Relaxed structures from a DFT study of interstitial Fe in MgZn3Se4 (P-43m)

They can include metastable forms and reference structures, such as a clean host or a free molecule. Learned potentials proposed many of the starting structures, and made any amorphous part.

A periodic cell (FeMg6Se24Zn18, charge +2, atomic moments summing to 3.7 μB), relaxed in r2SCAN:
49
Lattice="-5.7376 -5.7376 5.7376 -5.7376 5.7376 5.7376 -5.7376 0 -11.4751" pbc="T T T"
Se -7.213 1.448 -7.207
Zn -8.62 -2.717 -5.726
Mg -5.741 0.012 -5.711
Zn -8.616 2.756 -5.727
Se -10.018 -4.264 -4.272
Se -7.189 -1.459 -4.246
Se -10.021 1.446 -4.248
Zn -11.383 2.982 -2.959
Zn -8.578 0.003 -2.862
Zn -2.897 0.009 -2.856
Zn -11.591 -2.754 -2.76
Zn -5.61 2.783 -2.751
Se -7.191 -4.245 -1.454
Se -9.973 -1.485 -1.486
Se -4.285 -1.446 -1.463
Se -7.214 1.494 -1.471
Se -15.751 -1.45 -1.437
Se -12.963 1.472 -1.446
Se -10.014 4.27 -1.434
Zn -8.582 -2.866 0.024
Fe -14.355 0.018 0.01
Mg -11.342 0.01 0.006
Mg -5.749 0.014 0.006
Mg -0.159 0.013 0.011
Zn -8.591 2.867 0.025
Se -10.004 -4.253 1.458
Se -7.21 -1.453 1.471
Se -1.523 -1.481 1.509
Se -12.965 -1.444 1.462
Se -9.98 1.491 1.496
Se -4.285 1.5 1.479
Se -7.228 4.302 1.477
Zn -5.889 2.771 2.775
Zn -5.771 -2.853 2.87
Zn -8.593 -0.005 2.867
Zn -2.918 0.017 2.872
Zn -11.455 2.869 2.883
Zn -14.346 0.024 3.006
Se -7.248 -4.236 4.258
Se -10.007 -1.429 4.283
Se -4.299 -1.449 4.263
Se -7.241 1.481 4.301
Zn -8.638 -2.859 5.73
Mg -5.757 0.013 5.729
Zn -8.652 2.888 5.733
Mg -11.487 0.011 5.75
Se -7.219 -1.464 7.192
Se -10.039 1.497 7.211
Zn -8.635 0.013 8.491

A periodic cell (FeMg6Se24Zn18, charge +4, atomic moments summing to 2.2 μB), relaxed in r2SCAN:
49
Lattice="-5.7376 -5.7376 5.7376 -5.7376 5.7376 5.7376 -5.7376 0 -11.4751" pbc="T T T"
Se -7.216 1.447 -7.205
Zn -8.611 -2.701 -5.721
Mg -5.754 0.004 -5.712
Zn -8.61 2.727 -5.725
Se -10.03 -4.281 -4.292
Se -7.193 -1.467 -4.238
Se -10.012 1.433 -4.245
Zn -11.317 3.036 -3.034
Zn -8.577 -0.008 -2.85
Zn -2.901 0.007 -2.872
Zn -11.595 -2.77 -2.754
Zn -5.51 2.7 -2.704
Se -7.199 -4.225 -1.469
Se -9.968 -1.499 -1.502
Se -4.281 -1.441 -1.466
Se -7.222 1.51 -1.493
Se -15.726 -1.405 -1.38
Se -12.987 1.418 -1.389
Se -10.025 4.268 -1.434
Zn -8.564 -2.835 0.019
Fe -14.36 0.036 0.019
Mg -11.283 -0.005 0.027
Mg -5.737 0.016 0.009
Mg -0.211 0.001 0.007
Zn -8.599 2.871 0.013
Se -9.983 -4.263 1.419
Se -13.006 -1.403 1.437
Se -1.555 -1.501 1.535
Se -7.207 -1.439 1.479
Se -9.968 1.506 1.506
Se -4.268 1.513 1.504
Se -7.236 4.325 1.45
Zn -5.98 2.719 2.689
Zn -5.788 -2.849 2.873
Zn -8.595 0.005 2.876
Zn -2.932 0.019 2.896
Zn -11.44 2.876 2.891
Zn -14.36 0.036 3.036
Se -7.264 -4.236 4.248
Se -4.304 -1.461 4.27
Se -9.998 -1.425 4.287
Se -7.232 1.485 4.315
Zn -8.626 -2.86 5.73
Mg -11.477 0.034 5.738
Mg -5.761 0.001 5.737
Zn -8.664 2.891 5.721
Se -7.224 -1.473 7.208
Se -10.04 1.513 7.224
Zn -8.642 0.013 8.456

A periodic cell (FeMg6Se24Zn18, charge +4, atomic moments summing to 3.7 μB), relaxed in r2SCAN:
49
Lattice="-5.7376 -5.7376 5.7376 -5.7376 5.7376 5.7376 -5.7376 0 -11.4751" pbc="T T T"
Se -7.209 1.42 -7.23
Zn -8.606 -2.717 -5.739
Mg -5.732 -0.001 -5.734
Zn -8.605 2.696 -5.745
Se -9.982 -4.329 -4.326
Se -7.172 -1.479 -4.268
Se -9.998 1.422 -4.251
Zn -11.315 3.01 -3.017
Zn -8.54 -0.02 -2.883
Zn -2.895 0.014 -2.869
Zn -11.624 -2.739 -2.733
Zn -5.52 2.702 -2.707
Se -7.179 -4.244 -1.475
Se -9.94 -1.518 -1.533
Se -4.274 -1.454 -1.469
Se -7.208 1.492 -1.497
Se -9.999 4.264 -1.452
Se -15.711 -1.42 -1.404
Se -12.966 1.415 -1.415
Zn -8.565 -2.856 0.003
Fe -14.341 0.002 -0.004
Mg -11.237 -0.014 -0.013
Mg -5.737 0.024 -0.002
Mg -0.237 -0.019 0.009
Zn -8.574 2.883 -0.008
Se -9.982 -4.265 1.425
Se -12.973 -1.423 1.397
Se -7.207 -1.457 1.472
Se -1.537 -1.526 1.527
Se -9.952 1.509 1.481
Se -4.266 1.487 1.492
Se -7.231 4.306 1.469
Zn -5.954 2.7 2.69
Zn -5.774 -2.864 2.857
Zn -8.581 0.018 2.86
Zn -2.923 -0.022 2.878
Zn -11.435 2.873 2.873
Zn -14.318 0.005 3.017
Se -7.262 -4.232 4.254
Se -4.302 -1.479 4.264
Se -9.986 -1.431 4.264
Se -7.224 1.472 4.305
Zn -8.641 -2.854 5.739
Mg -11.471 0.013 5.736
Mg -5.742 -0.002 5.728
Zn -8.645 2.874 5.722
Se -7.211 -1.477 7.186
Se -10.033 1.493 7.209
Zn -8.622 0.011 8.452

A periodic cell (FeMg6Se24Zn18, atomic moments summing to 2 μB), relaxed in r2SCAN:
49
Lattice="-5.7376 -5.7376 5.7376 -5.7376 5.7376 5.7376 -5.7376 0 -11.4751" pbc="T T T"
Se -7.227 1.464 -7.212
Zn -8.663 -2.798 -5.855
Zn -8.614 2.885 -5.766
Mg -5.748 -0.012 -5.732
Se -10.03 -4.146 -4.297
Se -7.315 -1.438 -4.288
Se -10.064 1.537 -4.311
Zn -11.602 -2.837 -2.912
Zn -2.878 0.004 -2.873
Zn -8.673 0.103 -2.917
Zn -11.509 2.912 -2.878
Zn -5.766 2.864 -2.9
Zn -14.339 0.056 -2.841
Fe -8.243 -3.266 -2.557
Se -10.046 -1.452 -1.565
Se -4.291 -1.456 -1.496
Se -12.932 1.501 -1.454
Se -7.23 1.478 -1.494
Se -10.018 4.282 -1.483
Zn -8.591 -2.93 -0.035
Mg -17.181 0.015 0.015
Mg -11.466 -0.001 0.003
Mg -5.769 -0.007 -0.027
Zn -8.614 2.877 -0.026
Se -12.961 -1.464 1.447
Se -7.26 -1.455 1.43
Se -10.004 1.482 1.448
Se -4.299 1.491 1.431
Se -10.024 -4.272 1.464
Se -1.488 -1.417 1.462
Se -7.225 4.219 1.511
Zn -5.799 -2.841 2.823
Zn -2.909 0.044 2.837
Zn -14.276 0.011 2.924
Zn -8.613 0.021 2.851
Zn -11.491 2.8 2.905
Zn -5.749 2.843 2.896
Se -7.184 -4.284 4.249
Se -9.974 -1.518 4.217
Se -4.334 -1.415 4.196
Se -7.232 1.471 4.28
Se -12.687 1.247 4.557
Zn -8.595 -2.901 5.691
Mg -5.763 0.004 5.741
Zn -8.61 2.92 5.71
Mg -11.242 -0.219 5.954
Se -7.288 -1.431 7.176
Se -9.966 1.53 7.242
Se -10.005 -1.449 9.989

A periodic cell (FeMg6Se24Zn18, charge -2), relaxed in r2SCAN:
49
Lattice="-5.7376 -5.7376 5.7376 -5.7376 5.7376 5.7376 -5.7376 0 -11.4751" pbc="T T T"
Se -7.203 1.423 -7.251
Se -9.932 -1.532 -7.215
Zn -8.468 -2.984 -5.786
Zn -8.578 2.775 -5.765
Mg -11.41 -0.069 -5.74
Mg -5.74 -0.02 -5.746
Se -10.183 -4.237 -4.26
Se -10.004 1.45 -4.291
Se -7.238 -1.283 -4.187
Fe -8.054 -3.476 -3.48
Zn -2.85 -0.045 -2.912
Zn -5.715 2.773 -2.902
Zn -11.43 2.89 -2.929
Zn -11.439 -2.796 -2.787
Zn -8.708 -0.022 -2.747
Se -12.867 1.401 -1.669
Se -15.704 -1.499 -1.493
Se -4.257 -1.523 -1.542
Se -9.974 4.283 -1.495
Se -7.174 1.456 -1.446
Se -7.209 -4.171 -1.315
Se -10.155 -1.345 -1.328
Zn -8.686 -2.763 -0.019
Mg -5.72 -0.067 -0.046
Zn -8.559 2.886 -0.035
Mg -12.278 0.783 0.786
Se -9.967 -4.306 1.447
Se -12.902 -1.644 1.425
Se -9.824 1.408 1.419
Se -4.254 1.424 1.428
Se -7.145 -1.495 1.491
Se -7.137 4.254 1.455
Zn -11.447 2.764 2.719
Zn -14.263 -0.032 2.791
Zn -2.841 -0.048 2.838
Zn -5.684 -2.905 2.861
Zn -8.527 -0.034 2.867
Zn -5.702 2.829 2.853
Se -7.195 -4.305 4.225
Se -9.993 -1.498 4.232
Se -7.144 1.434 4.287
Zn -8.587 -2.907 5.697
Mg -11.474 0 5.673
Zn -8.605 2.849 5.69
Se -7.207 -1.51 7.149
Se -7.2 4.255 7.136
Se -9.994 1.437 7.161
Zn -8.583 -0.042 8.526
Mg -11.44 -0.011 11.439

A periodic cell (FeMg6Se24Zn18, charge -2, atomic moments summing to 2 μB), relaxed in r2SCAN with forces of up to 0.13 eV/Å left:
49
Lattice="-5.7376 -5.7376 5.7376 -5.7376 5.7376 5.7376 -5.7376 0 -11.4751" pbc="T T T"
Se -7.239 1.386 -7.263
Se -9.91 -1.569 -7.197
Zn -8.369 -3.077 -5.834
Mg -5.721 -0.002 -5.763
Zn -8.604 2.723 -5.794
Mg -11.435 -5.692 -5.727
Mg -11.403 -0.094 -5.738
Se -10.022 1.452 -4.299
Se -10.282 -4.128 -4.158
Se -7.248 -1.22 -4.178
Fe -8.02 -3.575 -3.548
Zn -2.836 -0.068 -2.88
Zn -5.688 2.717 -2.873
Zn -11.408 2.922 -2.943
Zn -11.567 -2.714 -2.729
Zn -8.717 0.035 -2.73
Se -12.827 1.369 -1.761
Se -15.713 -1.464 -1.465
Se -4.27 -1.543 -1.543
Se -9.928 4.3 -1.529
Se -7.165 1.457 -1.413
Se -10.168 -1.306 -1.31
Se -7.304 -4.111 -1.242
Mg -5.716 -0.08 -0.03
Zn -8.55 2.9 -0.031
Zn -8.733 -2.697 0.074
Mg -12.176 0.653 0.67
Se -12.818 -1.794 1.342
Se -9.784 1.409 1.423
Se -4.267 1.43 1.438
Se -9.948 -4.34 1.478
Se -7.146 -1.462 1.54
Se -7.131 4.261 1.463
Zn -14.121 -0.136 2.63
Zn -11.46 2.708 2.679
Zn -2.871 -0.073 2.825
Zn -5.696 -2.894 2.879
Zn -8.507 -0.001 2.909
Zn -5.697 2.851 2.87
Se -7.201 -4.298 4.243
Se -10.016 -1.47 4.233
Se -7.122 1.455 4.317
Zn -8.618 -2.897 5.691
Mg -11.511 0.037 5.669
Zn -8.6 2.866 5.697
Se -7.269 -1.477 7.132
Se -10.023 1.469 7.149
Se -7.194 4.268 7.133
Zn -8.636 -0.018 8.495

A periodic cell (FeMg6Se24Zn18, charge -2, atomic moments summing to 3.4 μB), relaxed in r2SCAN with forces of up to 0.19 eV/Å left:
49
Lattice="-5.7376 -5.7376 5.7376 -5.7376 5.7376 5.7376 -5.7376 0 -11.4751" pbc="T T T"
Se -7.274 1.373 -7.285
Se -9.959 -1.527 -7.212
Mg -5.739 -0.048 -5.838
Zn -8.565 2.718 -5.762
Se -7.179 -1.451 -4.265
Se -10.031 1.418 -4.348
Se -4.244 1.37 -4.306
Se -10.362 -4.012 -4.247
Zn -11.353 3.034 -3.048
Zn -8.671 -0.044 -2.905
Zn -2.824 -0.036 -2.905
Zn -14.32 0.173 -2.883
Zn -5.714 -2.804 -2.843
Zn -11.691 -2.71 -2.763
Zn -5.658 2.623 -2.749
Se -12.787 1.634 -1.718
Se -9.89 4.415 -1.639
Se -4.244 -1.43 -1.458
Se -15.655 -1.374 -1.429
Se -10.094 -1.387 -1.42
Se -7.278 1.387 -1.437
Se -7.178 -4.127 -1.35
Zn -8.683 2.921 -0.084
Zn -8.698 -2.794 0.038
Mg -5.761 -0.02 0.013
Mg -11.643 0.118 0.039
Fe -14.253 -0.281 0.446
Zn -13.664 2.056 0.697
Se -1.482 -1.413 1.345
Se -12.706 -1.867 1.391
Se -4.288 1.466 1.415
Se -7.23 4.228 1.416
Se -7.264 -1.431 1.482
Se -10.028 1.525 1.458
Zn -14.235 0.391 2.744
Zn -2.981 -0.086 2.809
Zn -5.725 -2.76 2.875
Zn -8.683 0.019 2.865
Zn -5.743 2.875 2.891
Se -7.231 -4.225 4.189
Se -10.058 -1.511 4.266
Se -7.257 1.441 4.252
Mg -5.731 -0.075 5.629
Mg -5.75 -5.626 5.706
Zn -8.609 -2.875 5.725
Mg -11.506 -0.013 5.735
Zn -8.607 2.856 5.718
Se -7.316 -1.366 7.168
Se -10.074 1.517 7.167

A periodic cell (FeMg6Se24Zn18, charge -4, atomic moments summing to 2 μB), relaxed in r2SCAN with forces of up to 0.14 eV/Å left:
49
Lattice="-5.7376 -5.7376 5.7376 -5.7376 5.7376 5.7376 -5.7376 0 -11.4751" pbc="T T T"
Se -7.14 -1.349 -9.992
Se -7.258 1.44 -7.23
Zn -8.621 2.87 -5.791
Mg -11.452 -0.119 -5.729
Mg -5.871 -0.105 -5.717
Se -10.591 -3.53 -4.92
Se -10.075 1.554 -4.327
Se -7.31 -1.341 -4.159
Se -4.376 1.372 -4.241
Zn -8.614 0.211 -2.859
Zn -11.508 2.881 -2.859
Fe -8.558 -3.355 -2.799
Zn -2.839 0.069 -2.839
Zn -10.852 -3.795 -2.496
Se -9.95 -1.333 -1.574
Se -4.128 -1.373 -1.48
Se -12.876 1.393 -1.479
Se -7.139 1.551 -1.408
Se -10.031 4.159 -1.408
Se -6.629 -3.515 -0.855
Zn -9.075 -3.719 -0.552
Mg -11.385 -0.092 -0.01
Mg -5.759 -0.132 -0.019
Zn -8.583 2.864 0.052
Zn -13.913 1.891 0.661
Se -4.33 1.566 1.34
Se -12.951 -1.564 1.44
Se -7.306 -1.334 1.545
Se -9.927 1.419 1.48
Se -7.175 4.345 1.451
Zn -12.038 1.994 2.448
Zn -2.971 0.119 2.751
Zn -11.456 -2.849 2.859
Zn -5.735 -2.575 2.862
Zn -14.387 0.086 2.905
Zn -5.722 2.901 2.852
Zn -8.483 0.109 2.987
Se -7.264 -4.107 4.143
Se -10.077 -1.338 4.241
Se -4.178 -1.317 4.174
Se -7.13 1.579 4.372
Mg -5.818 -5.594 5.635
Zn -8.624 -2.719 5.685
Mg -11.41 0.16 5.815
Zn -8.591 3.013 5.77
Se -7.34 -1.378 7.197
Se -9.954 1.628 7.312
Zn -8.621 0.07 8.557
Se -10.029 -1.394 10.002

A periodic cell (FeMg6Se24Zn18, charge -3, atomic moments summing to 1.2 μB), relaxed in r2SCAN with forces of up to 0.13 eV/Å left:
49
Lattice="-5.7376 -5.7376 5.7376 -5.7376 5.7376 5.7376 -5.7376 0 -11.4751" pbc="T T T"
Se -7.18 -1.383 -9.981
Se -9.927 -1.316 -7.272
Se -7.196 1.432 -7.199
Zn -8.597 2.904 -5.79
Mg -5.895 -0.191 -5.708
Zn -8.24 -3.766 -5.082
Se -10.633 -3.656 -4.973
Se -4.43 1.365 -4.289
Se -10.065 1.583 -4.331
Se -7.348 -1.393 -4.117
Zn -2.892 0.05 -2.859
Zn -14.321 0.061 -2.882
Zn -8.611 0.275 -2.868
Fe -8.54 -3.169 -2.786
Zn -11.509 2.9 -2.848
Zn -10.858 -3.728 -2.583
Se -9.914 -1.387 -1.656
Se -4.184 -1.4 -1.497
Se -10.001 4.246 -1.462
Se -12.831 1.384 -1.407
Se -7.151 1.576 -1.409
Se -6.605 -3.629 -0.791
Zn -9.013 -3.718 -0.54
Mg -0.154 0.04 -0.166
Mg -11.337 -0.185 -0.035
Mg -5.74 -0.089 -0.006
Zn -8.611 2.912 0.036
Se -9.985 1.421 1.438
Se -4.301 1.564 1.358
Se -12.965 -1.487 1.461
Se -7.303 -1.336 1.514
Se -7.193 4.313 1.473
Zn -11.997 2.074 2.554
Zn -2.959 0.117 2.786
Zn -11.464 -2.81 2.859
Zn -5.739 -2.582 2.865
Zn -8.5 0.11 2.945
Zn -14.345 0.232 2.889
Zn -5.729 2.865 2.856
Se -7.295 -4.132 4.11
Se -10.04 -1.362 4.237
Se -7.166 1.572 4.357
Zn -8.585 -2.731 5.702
Mg -5.736 -0.075 5.737
Zn -8.631 2.989 5.763
Mg -11.348 0.063 5.881
Se -7.294 -1.385 7.222
Se -9.935 1.605 7.35
Se -10.02 -1.427 9.987

A periodic cell (FeMg6Se24Zn18, charge -1, atomic moments summing to 1.4 μB), relaxed in r2SCAN:
49
Lattice="-5.7376 -5.7376 5.7376 -5.7376 5.7376 5.7376 -5.7376 0 -11.4751" pbc="T T T"
Se -9.957 -1.506 -7.226
Se -7.205 1.411 -7.249
Zn -8.497 -2.942 -5.838
Mg -11.438 -0.048 -5.751
Mg -5.684 -0.005 -5.792
Zn -8.596 2.76 -5.786
Se -9.99 1.427 -4.297
Se -10.208 -4.23 -4.223
Se -7.174 -1.31 -4.214
Fe -8.083 -3.524 -3.523
Zn -2.831 -0.048 -2.898
Zn -5.684 2.747 -2.875
Zn -11.409 2.869 -2.936
Zn -11.5 -2.76 -2.775
Zn -8.683 -0.029 -2.761
Se -12.889 1.43 -1.655
Se -15.708 -1.494 -1.488
Se -4.241 -1.493 -1.494
Se -9.941 4.263 -1.522
Se -7.178 1.443 -1.444
Se -7.23 -4.169 -1.321
Se -10.137 -1.345 -1.347
Zn -8.696 -2.735 0.02
Mg -5.715 -0.041 -0.012
Zn -8.566 2.868 -0.028
Mg -12.227 0.683 0.699
Se -12.856 -1.703 1.391
Se -4.246 1.439 1.445
Se -9.949 -4.321 1.452
Se -7.169 -1.461 1.501
Se -9.892 1.452 1.454
Se -7.149 4.248 1.45
Zn -14.197 -0.135 2.734
Zn -2.839 -0.048 2.827
Zn -11.424 2.821 2.805
Zn -5.712 -2.886 2.857
Zn -8.568 -0.021 2.878
Zn -5.706 2.837 2.855
Se -7.19 -4.294 4.234
Se -9.999 -1.5 4.243
Se -7.165 1.448 4.274
Zn -8.588 -2.903 5.707
Mg -11.464 -0.009 5.692
Zn -8.593 2.847 5.711
Se -7.226 -1.481 7.153
Se -10.009 1.456 7.17
Se -7.181 4.246 7.153
Zn -8.608 -0.03 8.531
Mg -11.457 -0.023 11.43

A periodic cell (FeMg6Se24Zn18, charge -1, atomic moments summing to 2.8 μB), relaxed in r2SCAN:
49
Lattice="-5.7376 -5.7376 5.7376 -5.7376 5.7376 5.7376 -5.7376 0 -11.4751" pbc="T T T"
Se -9.938 -1.545 -7.209
Se -7.231 1.406 -7.248
Zn -8.438 -3.038 -5.862
Mg -5.7 0.009 -5.784
Zn -8.602 2.76 -5.779
Mg -11.423 -0.077 -5.741
Se -10.019 1.453 -4.297
Se -10.259 -4.183 -4.21
Se -7.241 -1.243 -4.201
Fe -8.018 -3.483 -3.504
Zn -2.833 -0.055 -2.889
Zn -5.695 2.745 -2.877
Zn -11.423 2.909 -2.945
Zn -11.544 -2.733 -2.736
Zn -8.725 0.039 -2.732
Se -12.855 1.393 -1.705
Se -15.711 -1.479 -1.477
Se -4.255 -1.523 -1.524
Se -9.946 4.289 -1.528
Se -7.17 1.456 -1.432
Se -7.254 -4.178 -1.266
Se -10.154 -1.33 -1.317
Zn -8.719 -2.735 0.05
Mg -5.717 -0.063 -0.025
Zn -8.547 2.901 -0.04
Mg -12.143 0.66 0.659
Se -12.861 -1.706 1.391
Se -9.801 1.417 1.424
Se -4.261 1.431 1.441
Se -9.961 -4.329 1.468
Se -7.154 -1.482 1.502
Se -7.143 4.253 1.462
Zn -14.19 -0.109 2.685
Zn -11.382 2.745 2.723
Zn -2.864 -0.059 2.828
Zn -5.705 -2.895 2.865
Zn -8.516 -0.033 2.893
Zn -5.702 2.838 2.865
Se -7.202 -4.292 4.235
Se -10.004 -1.489 4.233
Se -7.142 1.442 4.294
Zn -8.606 -2.904 5.701
Mg -11.458 -0.013 5.706
Zn -8.595 2.845 5.701
Se -7.244 -1.49 7.149
Se -7.201 4.258 7.144
Se -10.008 1.46 7.166
Zn -8.623 -0.033 8.514
Mg -11.469 -0.004 11.441

A periodic cell (FeMg6Se24Zn18, charge +1, atomic moments summing to 2.8 μB), relaxed in r2SCAN:
49
Lattice="-5.7376 -5.7376 5.7376 -5.7376 5.7376 5.7376 -5.7376 0 -11.4751" pbc="T T T"
Se -7.228 1.465 -7.21
Zn -8.634 -2.83 -5.893
Mg -5.678 0.046 -5.796
Zn -8.62 2.867 -5.742
Se -7.251 -1.39 -4.358
Se -10.061 -4.228 -4.343
Se -10.043 1.504 -4.279
Se -4.322 1.46 -4.201
Fe -8.248 -3.181 -2.941
Zn -11.586 -2.865 -2.897
Zn -8.635 0.092 -2.893
Zn -11.506 2.902 -2.889
Zn -2.872 -0.01 -2.847
Zn -5.776 2.893 -2.835
Se -9.953 -1.545 -1.515
Se -4.293 -1.471 -1.468
Se -12.921 1.465 -1.48
Se -7.233 1.482 -1.459
Se -10.002 4.271 -1.497
Se -7.171 -4.338 -1.206
Mg -11.448 -0.018 -0.027
Mg -5.753 0.007 -0.003
Zn -8.619 2.885 0.007
Zn -8.617 -2.877 0.185
Se -12.931 -1.467 1.44
Se -7.219 -1.418 1.509
Se -1.495 -1.444 1.465
Se -10.014 1.46 1.455
Se -4.286 1.487 1.451
Se -7.228 4.248 1.501
Zn -2.899 0.022 2.84
Zn -5.769 -2.863 2.866
Zn -14.31 -0.046 2.854
Zn -8.613 0.041 2.903
Zn -11.429 2.842 2.867
Zn -5.743 2.856 2.88
Se -4.313 -1.427 4.224
Se -7.213 -4.267 4.267
Se -9.994 -1.476 4.256
Se -7.22 1.494 4.288
Zn -8.609 -2.876 5.728
Mg -5.754 0.015 5.734
Zn -8.626 2.876 5.745
Mg -5.769 5.684 5.683
Mg -11.353 -0.122 5.865
Se -7.236 -1.443 7.188
Se -10 1.495 7.242
Zn -8.612 0.009 8.611
Se -9.994 -1.475 9.994

A periodic cell (FeMg6Se24Zn18, charge +3, atomic moments summing to 4.4 μB), relaxed in r2SCAN:
49
Lattice="-5.7376 -5.7376 5.7376 -5.7376 5.7376 5.7376 -5.7376 0 -11.4751" pbc="T T T"
Se -7.221 1.443 -7.21
Zn -8.609 -2.691 -5.729
Mg -5.743 0.014 -5.711
Zn -8.619 2.738 -5.728
Se -9.994 -4.315 -4.316
Se -7.181 -1.464 -4.246
Se -10.015 1.443 -4.247
Zn -11.333 3.023 -3.004
Zn -8.553 0.013 -2.87
Zn -2.908 0.007 -2.853
Zn -11.636 -2.71 -2.712
Zn -5.551 2.717 -2.696
Se -7.184 -4.24 -1.455
Se -9.941 -1.504 -1.511
Se -4.293 -1.44 -1.463
Se -7.216 1.501 -1.469
Se -15.729 -1.397 -1.399
Se -12.979 1.416 -1.409
Se -10.011 4.266 -1.429
Zn -8.565 -2.865 0.036
Fe -14.357 0.02 0.006
Mg -11.244 0.004 0.001
Mg -5.748 0.015 0.01
Mg -0.254 0.004 0.017
Zn -8.578 2.875 0.033
Se -10.001 -4.254 1.446
Se -12.987 -1.392 1.414
Se -1.552 -1.506 1.535
Se -7.207 -1.445 1.473
Se -9.962 1.503 1.505
Se -4.279 1.506 1.485
Se -7.229 4.317 1.479
Zn -5.958 2.709 2.713
Zn -5.781 -2.851 2.869
Zn -8.585 -0.003 2.871
Zn -2.944 0.011 2.885
Zn -11.448 2.87 2.886
Zn -14.339 0.026 3.044
Se -7.267 -4.223 4.252
Se -4.309 -1.463 4.273
Se -10.01 -1.419 4.277
Se -7.245 1.484 4.316
Zn -8.652 -2.849 5.725
Mg -11.487 0.01 5.749
Mg -5.754 0.017 5.727
Zn -8.676 2.888 5.722
Se -7.217 -1.467 7.186
Se -10.051 1.502 7.211
Zn -8.636 0.021 8.443

A periodic cell (FeMg6Se24Zn18, charge +3, atomic moments summing to 4.4 μB), relaxed in r2SCAN with forces of up to 0.23 eV/Å left:
49
Lattice="-5.7376 -5.7376 5.7376 -5.7376 5.7376 5.7376 -5.7376 0 -11.4751" pbc="T T T"
Se -7.205 1.482 -7.262
Zn -8.646 2.9 -5.973
Zn -8.674 -2.829 -5.76
Mg -5.816 0.109 -5.687
Se -10.072 -4.21 -4.297
Se -7.201 -1.48 -4.313
Se -10.004 1.535 -4.247
Zn -11.517 -2.804 -2.908
Zn -8.624 -0.186 -2.883
Zn -11.753 2.889 -2.901
Fe -8.609 2.932 -2.885
Zn -5.754 -2.824 -2.842
Zn -2.865 0.05 -2.829
Se -4.3 -1.411 -1.496
Se -13.027 1.469 -1.457
Se -7.253 1.529 -1.504
Se -10.005 4.269 -1.5
Se -7.204 -4.205 -1.433
Se -10.055 -1.464 -1.445
Mg -11.429 0.123 -0.072
Zn -8.591 -2.798 0.017
Mg -5.655 -0.023 0.091
Zn -8.622 2.906 0.228
Se -9.98 -4.251 1.436
Se -1.537 -1.406 1.425
Se -12.985 -1.452 1.489
Se -7.232 -1.402 1.468
Se -10.048 1.475 1.52
Se -4.278 1.554 1.464
Se -7.207 4.339 1.495
Zn -2.935 0.035 2.838
Zn -11.252 -2.834 2.885
Zn -5.766 -2.82 2.864
Zn -8.58 0.038 2.897
Zn -14.382 0.262 2.884
Zn -5.767 2.888 2.866
Se -7.223 -4.201 4.257
Se -9.99 -1.397 4.301
Se -4.283 -1.42 4.259
Se -7.235 1.547 4.272
Mg -5.852 -0.032 5.633
Mg -5.792 -5.686 5.71
Zn -8.586 -2.829 5.736
Zn -8.675 2.901 5.717
Mg -11.476 0.054 5.76
Se -7.229 -1.403 7.216
Se -10.041 1.538 7.209
Zn -8.678 0.034 8.554
Se -10.065 -1.404 9.977

A periodic cell (FeMg6Se24Zn18, charge +1, atomic moments summing to 2.9 μB), relaxed in r2SCAN with forces of up to 0.14 eV/Å left:
49
Lattice="-5.7376 -5.7376 5.7376 -5.7376 5.7376 5.7376 -5.7376 0 -11.4751" pbc="T T T"
Mg -5.821 0.052 -11.343
Zn -8.611 -0.158 -8.579
Fe -8.588 2.816 -8.073
Se -10.043 -1.516 -7.165
Se -7.06 1.253 -7.206
Zn -8.6 -2.881 -5.72
Mg -11.488 -0.024 -5.711
Mg -5.636 -0.122 -5.574
Zn -8.638 2.844 -5.604
Se -9.974 -4.287 -4.245
Se -7.23 -1.508 -4.216
Se -10.033 1.421 -4.221
Zn -2.873 -0.032 -2.857
Zn -11.393 -2.896 -2.839
Zn -8.601 -0.026 -2.823
Zn -11.487 2.832 -2.828
Zn -5.758 2.83 -2.843
Se -4.279 -1.476 -1.466
Se -10.015 4.227 -1.453
Se -7.218 -4.294 -1.434
Se -10.012 -1.479 -1.428
Se -12.954 1.445 -1.439
Se -7.203 1.438 -1.436
Zn -8.596 -2.881 0.018
Mg -11.499 -0.032 0.037
Mg -5.733 -0.026 0.023
Zn -8.64 2.812 0.005
Se -7.255 4.238 1.448
Se -9.985 -4.261 1.511
Se -12.962 -1.493 1.512
Se -7.206 -1.475 1.485
Se -10.036 1.446 1.49
Se -4.221 1.473 1.508
Zn -5.74 -2.883 2.853
Zn -14.347 -0.028 2.924
Zn -8.626 -0.022 2.858
Zn -11.492 2.83 2.906
Zn -5.846 2.846 2.857
Se -7.189 -4.298 4.255
Se -10.027 -1.48 4.258
Se -7.217 1.423 4.281
Zn -8.617 -2.9 5.629
Zn -8.62 2.854 5.697
Mg -11.493 -0.037 5.75
Se -7.257 -1.533 7.241
Se -10.026 1.481 7.164
Se -7.218 4.19 7.212
Zn -8.638 0.094 8.592
Se -10.164 -1.335 9.967
